Simulation summary

When the Ga–P complex (Ga_Si–P_Si) in α-quartz silica (charge -1, spin 1/2, about C1 symmetry, nucleus: O with 1 Si at 1.61 Å and 1 P at 1.69 Å, 1.69 Å from the atom with the most spin) is calculated with r2SCAN on HSE06 geometries (remark: this charge is never the stable one; in a test radical the isotropic part was over 25% off the all-electron value), the isotropic hyperfine parameter a for ¹⁷O is -158 MHz and the ¹⁷O axial hyperfine parameter b with A∥ = a + 2b is -28.3 MHz. When perovskite-type NaTaO3 ((001) film, +1% epitaxial strain, P21/m structure, pseudocubic cell with a ≤ b) is calculated with PBEsol (remark: the same calculation in r2SCAN+rVV10 missed its lab check; r2SCAN+rVV10 missed a lab check of how strain shifts anatase's soft mode; the soft mode is very sensitive to the pseudopotentials), the soft-mode frequency along the a axis is 51 cm⁻¹, the soft-mode frequency (E ∥ b) is 29 cm⁻¹, the soft-mode frequency along the c axis is 29 cm⁻¹, the fractional soft-mode contribution to ε_ion along a is 0.15, the ratio of the soft-mode dielectric strength to the ionic permittivity along b is 0.98 and the relative weight of the soft mode in the phonon part of the permittivity (E ∥ c) is 0.19. When a Xe atom (no bond to the surface) of reacted XeF2 (split into Xe (with no bond to the surface) and 2 × F (on Si)) on Si(100)-(2×1), with one F on each dimer atom (coverage 0.85 per nm²) is calculated with HSE06 ΔSCF on r2SCAN+rVV10 geometries (remark: not checked against measurements; other products may be lower), the Xe 3d5/2 CLS relative to Xe coordinated to 2 F in an isolated XeF2 molecule is -4.26 eV. When an O atom (bonded to 2 Ga and 1 Zn; 3.18 Å from the defect) at interstitial H (charge -1; as H on metal; nearest metals Zn at 1.6 Å, Zn at 1.8 Å, Zn at 3.3 Å, Ga at 3.4 Å and Ga at 3.7 Å) in amorphous InGaZnO4 of low density (5.24 g/cm³) is calculated with r2SCAN (remark: not checked against measurements; a learned potential made the glass; usually not the lowest form at this charge; without the cell's charged background, about 0.2 eV higher per unit of positive charge; with the core hole its sign may differ), the initial-state O 1s core-level shift (CLS) from the mean O binding energy in the defect-free film is 0.37 eV and the defect-induced initial-state shift in the O 1s binding energy of the same atom is 0.07 eV. When the reaction Ti(NH)* → Ti* + NH* on N/Ti-terminated TiN(100) is calculated with rev-vdW-DF2, the d(Ti–N) at the transition state for the bond being cleaved is 4.05 angstrom, the ν‡ (magnitude of the imaginary frequency, fixed slab) is 79 cm⁻¹, the net Bader charge of the adsorbate at the transition state is -0.27 e and the zero-point energy contribution to the forward activation barrier is 0.01 eV. We ran scalar-relativistic r2SCAN on a pair of neutral Na and P atoms in vacuum (lowest-energy state found, zero impact parameter, as a function of c.m. collision energy) (remark: not checked against measurements) and found that its turning-point distance for a collision energy of 1 eV is 1.933 angstrom, its turning-point distance for a collision energy of 3 eV is 1.743 angstrom, its turning-point distance for a collision energy of 10 eV is 1.408 angstrom, its turning-point distance for a collision energy of 30 eV is 1.075 angstrom, its turning-point distance for a collision energy of 100 eV is 0.794 angstrom and its turning-point distance for a collision energy of 300 eV is 0.586 angstrom. When the fragmentation of adsorbed SiH2CH2CHCH2 into CH2CHCH2 and SiH2 adspecies on Si-terminated NiSi2(111) is calculated with optB88-vdW//rev-vdW-DF2 (remark: the same calculation in rev-vdW-DF2 missed its lab check; no saddle, as the path falls straight to the products), the forward barrier on the proposed reaction coordinate, measured from the adsorbed reactant is 1.05 eV. When the W_Ta defect 1.2 Å beneath the Si-terminated (10-12) surface of TaSi2 is calculated with RPBE on rescaled rev-vdW-DF2 geometries (remark: the same calculation in rev-vdW-DF2 missed its lab check on pure metals), the energy to replace one tantalum atom with tungsten using the elemental solids as reservoirs is 0.56 eV and the E_segr from a like site at 4.2 Å depth to this site (negative if exothermic) is -0.02 eV. When the reaction O-H* + MoO2(acac)2 → O-MoO(OH)(acac)2* (MoO2(acac)2 = bis(acetylacetonato)dioxomolybdenum) on amorphous MoO3 with an OH density of 4.1 nm⁻², as a model of native Mo oxide (surface cell area 1.46 nm², p = 10 Pa) is calculated with transition-state theory on optB88-vdW//r2SCAN+rVV10 (remark: r2SCAN+rVV10 missed its lab check on sticking probabilities; an upper limit; from a constrained structure, not a true saddle; one patch of a glass that a learned potential made; with estimated vibrations), the log10[k(250 °C)/s⁻¹] for the adsorbed precursor state reacting is 3.8. When Pt on Hf's site in HfZrO4 (Pc) (net spin 0 μB at charge -2 and 1 μB at charge -3, in a metastable form at charge -3) is calculated with DD-r2SCAN (remark: one charge is never the lowest (negative U)), the configuration coordinate displacement ΔQ for the -2/-3 transition is 2.44 amu^½ Å and the maximum ionic displacement between the -2 and -3 charge states is 0.28 angstrom. When Ruddlesden-Popper Sr3Ti2O7 with 2 Zr for Ti in 2 formula units (lowest arrangement found, stress-free, space group P21, the ideal Ruddlesden-Popper cell's axes a ≤ b) is calculated with PBEsol (remark: not checked against measurements), the lattice constant a is 4.007 angstrom, the unit-cell dimension b is 4.007 angstrom, the lattice constant c is 20.417 angstrom, the cell volume divided by the number of formula units is 163.87 Å³, the ⟨B–X–B⟩ angle (B = octahedral cation, X = bridging anion) is 167.0 degrees and the maximum deviation of the cell angles from 90° is 0.6 degrees. When an Al atom (bonded to 2 C and Cl, and to O of the surface) of intact adsorbed AlMe2Cl on (2×2)-O/Ru(0001) (0.25 ML, hcp hollow) (0.99 nm⁻² coverage) is calculated with PBEsol ΔSCF on r2SCAN+rVV10 geometries (remark: its lab check passed, but had no case like this; its calibration, in a metal, may not carry over), the BE(Al 2p3/2) relative to the Fermi edge with single-line experimental calibration is 72.76 eV. When CN on Ir(211) (1.09 nm² of surface per periodic cell) is calculated with rev-vdW-DF2, the WF at 5.5 per nm² is 6.84 eV, the mean net charge per adsorbate from Bader analysis, coverage 5.5 per nm² is -0.56 e, the WF at 6.4 per nm² is 7.29 eV, the mean net charge per adsorbate from Bader analysis, coverage 6.4 per nm² is -0.52 e, the WF at 8.2 per nm² is 8.08 eV and the mean net charge per adsorbate from Bader analysis, coverage 8.2 per nm² is -0.46 e. When a Hf atom (bonded to 4 F, and to 2 O of the surface) of intact adsorbed HfF4 on hydroxylated monoclinic HfO2(-111), with 2.3 terminal OH and 2.3 bridging OH per nm² (coverage 0.76 per nm²) is calculated with PBEsol ΔSCF on r2SCAN+rVV10 geometries (remark: not checked against measurements; less sure for a transition metal in a compound), the Hf 4f7/2 CLS relative to Hf coordinated to 4 F in an isolated HfF4 molecule is -2.95 eV. When the gas-phase dissociative ionization e⁻ + AlCpCl2 → AlCpCl⁺ + Cl + 2 e⁻ is calculated with B2GP-PLYP-D3(BJ)//ωB97X-D3(BJ) (remark: not checked against measurements), the thermochemical threshold Eth(0 K) is 10.64 eV. We ran transition-state theory on rev-vdW-DF2//r2SCAN+rVV10 on TaCl5 adsorbed on a full inhibitor layer of butanethiol (bound by BuSH → C4H9S* + ½ H2; 5.9 per nm²), less one molecule per cell, on bare Mo(110) surface (surface cell area 1.54 nm², p = 10 Pa) (remark: not checked against measurements; its electronic state is in doubt; the adsorbed precursor is ionized, so this holds only at about one per cell; with estimated vibrations) and found that its log10 θ_mol,eq (fractional, non-reactive) at 400 °C is -9.0. We ran ωB97M-V//ωB97X-D3(BJ) on Rh(C2H4)⁺(g) → Rh(g) + C2H4⁺(g) (remark: not checked against measurements; a ground state's spin is unsure; an atom's spin-orbit lowering may be too small) and found that its ΔE of dissociation at 0 K is 5.04 eV. We ran ωB97X-D3(BJ) on the gas-phase abstraction Cu(acac)2 + H → Cu(CH3C(O)CHC(CH2)O)(acac) + H2 (acac: acetylacetonate) and found that its C–H bond distance (reacting bond, first reactant) is 1.10 angstrom, its C–H Mayer bond order in the first reactant (reacting bond) is 0.95, its Hirshfeld partial charge on the Cu atom of the first reactant is 0.65 e and its first-reactant Hirshfeld net charge on the reacting C is -0.11 e. We ran ωB97M-V/C-PCM//B3LYP-D4 with no outer waters and a literature proton hydration energy on the reaction [Co(NH2OH)(H2O)5]²⁺ ⇌ [Co(NH2OH)(OH)(H2O)4]⁺ + H⁺ in aqueous solution (ligand, in any protonation state: hydroxylamine) (remark: the same calculation in ωB97M-V/SMD missed its lab check) and found that its pK_a at 25 °C is 2.3. When an H atom (neighbours Zn at 1.68 Å (which has 3 O), In at 1.84 Å (4 O); nearest O at 2.64 and 2.68 Å) at an O vacancy holding one H (charge +1; as H on metal; the missing O was bonded to 3 In and 1 Zn; nearest metals Zn at 1.7 Å, In at 2.2 Å, In at 2.5 Å, In at 2.6 Å and In at 3.4 Å) in amorphous In-Ga-Zn oxide (In:Ga:Zn = 3:1:2) is calculated with HSE06 on r2SCAN geometries (remark: such values missed their lab check, which had only other elements; a learned potential made the glass; includes a lasting rearrangement of the glass), the C_Q (e²qQ/h) of ²H is 0.060 MHz and the asymmetry parameter of the nuclear quadrupole interaction is 0.52. When the loss of one H atom from adsorbed W(OH) to the W(110) surface, leaving WO* and H* is calculated with harmonic transition-state theory on r2SCAN+rVV10//rev-vdW-DF2 (remark: the same calculation in rev-vdW-DF2 missed its lab check on barriers), the log₁₀ of the forward rate constant kf (s⁻¹) at 200 °C is 2.3, the log₁₀ of the forward rate constant kf (s⁻¹) at 300 °C is 4.0, the log₁₀ of the forward rate constant kf (s⁻¹) at 400 °C is 5.2 and the lg(k_rev/s⁻¹) at 300 °C, site-normalised, unit coverages is -0.8. We ran rev-vdW-DF2 on CO on unpassivated NiSi(010) in Pnma notation (short axis = b) (non-dissociative adsorption, θ = 0.89 nm⁻²) (remark: the thin slab distorts; the surface is metastable, as it has a lower form) and found that its shortest bond from adsorbate C to surface Ni is 1.80 angstrom. We ran HSE06 on O substituting for C (O_C) in 4H-silicon carbide (P63mc) (4H phase, S = 1/2 center at the C h site, net charge +1 e, local symmetry close to Cs) and found that its total spin-up minus spin-down population of the C atoms is 0.20 electrons, its total spin-up minus spin-down population of the O atoms is 0.11 electrons and its total spin-up minus spin-down population of the Si atoms is 0.69 electrons. When cleavage of the Cd(OH)–OH bond in gas-phase Cd(OH)2 is calculated with r2SCAN-D4//ωB97X-D3(BJ) (remark: not checked against measurements), the ΔE_diss(0 K) is 3.37 eV.